DFT-r2SCAN gives β-Ta₂N a shear modulus of 163 GPa and a Young's modulus of 415 GPa. Measurements on Ta2N (P63/mmc) find a Young's modulus of 350 GPa (as-sputtered, less dense than annealed film, on sapphire, nanoindentation).
DFT-r2SCAN predicts that Ti3MnB4 [Pm] (no spin) has a shear modulus of 204 GPa and a Young's modulus of 475 GPa.
r2SCAN+rVV10 gives Tl2SnSe5 [I4/mcm] a shear modulus of 15 GPa and a Young's modulus of 39 GPa.
DFT-r2SCAN gives Th₅Si₆ [Cmmm] a shear modulus of 44 GPa and a Young's modulus of 116 GPa.
DFT-r2SCAN predicts that MgMn₂S₄ [I4₁/amd] has a shear modulus of 24 GPa and a Young's modulus of 65 GPa.
DFT-r2SCAN gives Hf₃MoN₄ [Pm3̄m] (non-spin-polarized) a shear modulus of 143 GPa and a Young's modulus of 369 GPa.
DFT-r2SCAN predicts that Mn₆C [Cmcm] has a shear modulus of 71 GPa and a Young's modulus of 164 GPa.
DFT-r2SCAN gives Ti₅Ga₃O [P6₃/mcm] a shear modulus of 96 GPa and a Young's modulus of 236 GPa.
DFT-r2SCAN gives HfTi2C [Cmmm] a shear modulus of 77 GPa and a Young's modulus of 194 GPa.
DFT-r2SCAN predicts that KPN₂ [I4̄2d] has a shear modulus of 66 GPa and a Young's modulus of 174 GPa.
DFT-r2SCAN gives SrAl₂Se₄ [Fddd] a shear modulus of 22 GPa and a Young's modulus of 55 GPa.
DFT-r2SCAN predicts that GaCr₃S₆ [P3m1] has a shear modulus of 41 GPa and a Young's modulus of 105 GPa.